trigonal ordered HgSe0.5Te0.5 (P3m1) by GGA-PBE => lowest optical-branch frequency at the BZ center (negative for an imaginary mode) 19.20 1/cm
monoclinic Pt7PdGeSi7 (Pm), under uniaxial strain of +1.5% in the [001] direction by SevenNet-0 (machine-learned potential) => V/N 15.6 A^3/atom
LiPtFeF6 (P-31c) by PBE+U => magnetic moment per atom 0.33 μ_B/atom
rock-salt ZrO (Fm-3m) by RPBE (remark: doubtful) => average Fermi velocity 7.068 10⁵ m/s
hexagonal CrNbC2 (P-6m2) by GGA-PBE (remark: without LO-TO splitting) => highest-frequency Γ mode without LO–TO splitting 661 1/cm
orthorhombic NaCoO2 (Pmmn) by vdW-DF-cx (remark: doubtful: it includes the strain energy of another functional's geometry) => E − E(R-3m) 157.9 meV per atom
trigonal LaCeO3 (P3m1) by GGA-PBEsol => largest single-site spin moment (m_max) 0.840 Bohr magnetons
Mo3Ag (Pm-3n) by EAM (force field) => G_Hill 113.5 GPa, modulus of elasticity (Hill average) 295.8 GPa, elastic tensor component C11 440.2 GPa, elastic tensor component C12 154.1 GPa, elastic tensor component C44 97.21 GPa, Poisson's ratio ν_H in the Hill approximation 0.302
rhombohedral Co3PdSi4 (R3), under an applied pressure of 8 GPa by GGA-PBEsol => mean density of states in a window of roughly ±0.2 eV centred on E_F 0.409 states/eV per atom
monoclinic W3Ta (P2/m) by GGA-PBE => V/N 16.5 A^3/atom
triclinic GeSnSi4N8 (P1) by SevenNet-l3i5 (machine-learned potential) => G_Hill 103.0 GPa, modulus of elasticity (Hill average) 266.4 GPa, Poisson's ratio ν_H in the Hill approximation 0.293, empirically estimated Vickers hardness 15.55 GPa, longitudinal acoustic velocity (polycrystalline average) 8.866 km/s, v_t (polycrystal) 4.798 km/s
trigonal ordered Ga0.75Al0.25As (P3m1), (0001) biaxial strain, ε = +1% by GFN1-xTB (tight binding) => total energy per atom referenced to zero strain 1.817 meV per atom, average in-plane stress (tensile positive) 1.161 GPa
rhombohedral InGa4AlP6 (R3), (0001) biaxial strain, ε = +1% by r2SCAN+D3(BJ) => lowest optical-branch frequency at the BZ center (negative for an imaginary mode) 74.54 1/cm, mean electronic dielectric constant ε_∞ 8.986, orientationally averaged refractive index in the long-wavelength limit 2.998
hexagonal GaBNP (P-6m2), under uniaxial strain of +0.8% in the [11-20] direction by PBE+D3(BJ) => lattice parameter along the a axis 3.199 Å, unit cell dimension c 6.713 Å, crystal density 3.485 g cm⁻³, average nearest-neighbor distance 1.848 Å, minimum first-shell distance around P 1.847 Å, maximum distance from P to its first-shell neighbors 1.854 Å
tetragonal Ti3Ta2Ru4Cu (P4mm) by MACE-MPA-0 (machine-learned potential) => G_Hill 67.77 GPa, modulus of elasticity (Hill average) 181.9 GPa, elastic tensor component C11 311.9 GPa, elastic tensor component C12 146.7 GPa, elastic tensor component C13 151.4 GPa, elastic tensor component C33 224.3 GPa
Cs2BaPbCl6 (P4/mmm), at 6 GPa by GLLB-SC => hole conductivity effective mass (directional harmonic mean) 0.279 m₀
SnSSe, two-dimensional structure by HSE06 hybrid DFT (remark: doubtful) => ionization energy 6.83 eV
cubic Ti3SiC4 (P-43m) by GGA-PBEsol => hole conductivity effective mass (directional harmonic mean) 1.238 m₀
trigonal HfSnS4 (P-3m1) by LDA (VWN)+SOC => calculated minimum direct band gap 1.439 eV
Si5C3 (R3m) by PBE+D3(BJ) => lattice parameter along the a axis 2.718 Å, unit cell dimension c 42.38 Å, crystal density 3.243 g cm⁻³, average nearest-neighbor distance 1.880 Å, minimum first-shell distance around Si 1.763 Å, maximum distance from Si to its first-shell neighbors 2.794 Å
hexagonal PbSnSb2 (P-6m2) by DFT-LDA => mean density of states in a window of roughly ±0.2 eV centred on E_F 0.259 states/eV per atom, average Fermi velocity 6.779 10⁵ m/s
tetragonal Cu2MnSnTe4 (I-42m), under an applied pressure of 4 GPa by GGA-PBEsol => V/N 26.3 A^3/atom
AlB4N5 (R3m) by PET-MAD-S 1.6 (machine-learned potential) => V/N 6.8 A^3/atom
CuAu-I ordered In0.5Ga0.5As (P-4m2) by PET-OMAD-S (machine-learned potential) (remark: without LO-TO splitting) => highest-frequency Γ mode without LO–TO splitting 236 1/cm